Simulation summary

Task: estimate the harmonic transition-state theory on RPBE//rev-vdW-DF2 result for the reaction Rh(CH2CHCHCH2)(Cp)* + H* → Rh(CH2CHCHCH2)* + CpH* on Rh(100) (remark: the saddle is only one stage's, and another may be higher; DFT didn't follow the whole path).
Answer: log10 of the reverse reaction rate per site in s⁻¹ at unit coverages and 300 °C 3.2